DFT results

Crystal; Space group; System; Theory; Remark; Result
α-alumina; R3̄c; Y–F defect pair (Y_Al–F_O), charge 0, spin 1/2, about C1 symmetry, nucleus: Al with 6 O at 1.85 to 1.98 Å, 5.41 Å from the atom with the most spin; HSE06 hybrid DFT; "this charge is never the stable one; the isotropic part lacks core polarization"; "smallest-magnitude principal value of the ²⁷Al hyperfine tensor 21.8 MHz; principal ²⁷Al hyperfine coupling of second-largest magnitude 21.8 MHz; largest-magnitude principal component of A(²⁷Al) 25.3 MHz"
Si₀.₅Ge₀.₅(100) with the buckled-dimer p(2×2) reconstruction, originally bare, with an adsorbed Cl density of 8.2 atoms nm⁻²; -; simulation cell with a 1.23 nm² cross-section parallel to the surface; HSE06//r2SCAN+rVV10; "a rebuilt layer, which a real surface needn't reach; one random arrangement of the alloy; r2SCAN+rVV10 missed its lab check on level shifts"; "E_HOMO of the slab's top half (vs. vacuum level) -5.92 eV; lowest empty level of the top half of the slab, measured from vacuum -4.55 eV"
VC; Fm-3m; interstitial O, most stable site, O takes a site of C and pushes that atom out, O next to 6 V and 1 C, host C displaced off the lattice sites, O taken from H2O with release of H2; PBEsol on rescaled r2SCAN geometries; "not checked against measurements; run without spin, though r2SCAN would give the crystal moments"; "energy of solution ΔE_sol (ZPE not included) 2.86 eV; impurity solution energy after r2SCAN zero-point correction 2.63 eV"
hexagonal TaSi₂ (tantalum disilicide); P6₂22; solute In atoms, chemical potentials bounded by the elemental phases or spontaneous vacancy formation, competing compounds not considered; optB86b-vdW on r2SCAN geometries; not checked against measurements; "Q_int (equilibrium, Ta-rich, from the most stable site) 6.38 eV; Q_int (equilibrium, Si-rich, from the most stable site) 5.70 eV"
otherwise bare (101̄0) surface of β-Si₃N₄ with 4.5 H adatoms per nm²; -; reaction H(g) → H(surface), simulation cell with a 1.32 nm² cross-section parallel to the surface; RPBE//r2SCAN+rVV10; "not checked against measurements; a rebuilt layer, which a real surface needn't reach"; mean differential reaction energy over the range from zero to this coverage -3.79 eV
interstitial H in amorphous In-W-Zn oxide (In:W:Zn = 3:1:2); -; 155-atom sample no. 4, Fermi level at the conduction band minimum, against ½H2; r2SCAN meta-GGA; "a learned potential made the glass; the activation energy is too high, to judge by measurements on In-Ga-Zn oxides"; E_f + E_m (lowest formation energy, long-range migration barrier), q = +1 0.40 eV
OH-terminated amorphous HfO₂ (6.7 OH nm⁻²); -; "surface O atom (bonded to H and 3 Hf; donating an H bond to Cl; 2.5 Å below the adsorbate-free surface's top heavy atom) beside intact adsorbed SiMeCl3, adsorbate coverage of 0.84 per nm²"; r2SCAN+rVV10; "one small patch, and a learned potential made the glass; at best metastable, as a reacted form is lower; a bond of the surface opens"; "O-H bond distance 0.98 Å; minimum bond distance r_min(O–Hf) 2.09 Å; longest O–Hf bond 2.36 Å; H···A contact length of the donated hydrogen bond (A = Cl) 2.20 Å"
ferroelectric o-phase (Pca21) ZrO₂ (111) layer between two grounded Ru (0001) contacts; -; 6 cation planes thick, hcp Ru strained to fit the film, abrupt single-domain model, polarization counted from cubic fluorite, with 1/2 O removed and 1/2 N added for each outermost cation at its top interface, polarized away from the top interface; r2SCAN+rVV10; not checked against measurements; P_z(film center)/P_z(bulk) 113 %